Q: What does B3LYP-D4/C-PCM with no outer waters give for aqueous [Ta(O2)3(H2O)2]⁻ (distorted dodecahedral, singlet, ligand bound by 6 O; ligand, in any protonation state: peroxide)?
A: The length of the shortest bond between Ta and the ligand's O is 1.993 Å, the longest bond length from Ta to the ligand's O is 2.013 Å, the shortest Ta–O(aqua) bond length is 2.243 Å and the longest Ta–O(H2O) bond is 2.334 Å.